DFT results

1. Bi4 O12 Ti3 (Pc): r2SCAN (remark: signs depend on the cell's orientation) piezoelectric strain coefficient d11 -19.6 pC/N, piezoelectric strain coefficient d12 12.4 pC/N, piezoelectric strain coefficient d13 11.9 pC/N, piezoelectric strain coefficient d15 -7.9 pC/N, piezoelectric strain coefficient d24 -120 pC/N, piezoelectric strain coefficient d26 14.5 pC/N